First-principles data

- gas-phase reaction AlMeCl2(py) → AlMeCl2 + pyridine, py: pyridine: a collision-limit estimate on PBE0-D3(BJ) (remark: not checked against measurements) log10 of an upper bound on the high-pressure rate constant in s⁻¹ (200 °C) 2.7, log10 of an upper bound on the high-pressure rate constant in s⁻¹ (300 °C) 5.5, log10 of an upper bound on the high-pressure rate constant in s⁻¹ (400 °C) 7.5
- gas-phase reaction Ti(OMe)3(OtBu) → Ti(OMe)3 + OtBu: a collision-limit estimate on PBE0-D3(BJ) (remark: not checked against measurements) log10 of an upper bound on the high-pressure rate constant in s⁻¹ (200 °C) -22.4, log10 of an upper bound on the high-pressure rate constant in s⁻¹ (300 °C) -14.9, log10 of an upper bound on the high-pressure rate constant in s⁻¹ (400 °C) -9.7
- gas-phase reaction ZrCl3(NH2) → ZrCl2(NH2) + Cl: a collision-limit estimate on PBE0-D3(BJ) (remark: not checked against measurements) log10 of an upper bound on the high-pressure rate constant in s⁻¹ (400 °C) -20.6
- gas-phase reaction Y(Me-amd)3 → Y(Me-amd)2 + Me-amd, Me-amd: N,N'-dimethylacetamidinato: a collision-limit estimate on r²SCAN-D4//PBE0-D3(BJ) (remark: not checked against measurements) log10 of an upper bound on the high-pressure rate constant in s⁻¹ (200 °C) -28.9, log10 of an upper bound on the high-pressure rate constant in s⁻¹ (300 °C) -20.3, log10 of an upper bound on the high-pressure rate constant in s⁻¹ (400 °C) -14.2
- the gas-phase reaction Mg(SiH3)2 → Mg(SiH3) + SiH3: a collision-limit estimate on CCSD(T)//PBE0-D3(BJ) (remark: not checked against measurements) log10 of an upper bound on the high-pressure rate constant in s⁻¹ (400 °C) -1.6
- gas-phase reaction AlMe(NMe2)2 → AlMe(NMe2) + NMe2: a collision-limit estimate on ωB97M-V//PBE0-D3(BJ) (remark: not checked against measurements) log10 of an upper bound on the high-pressure rate constant in s⁻¹ (200 °C) -23.2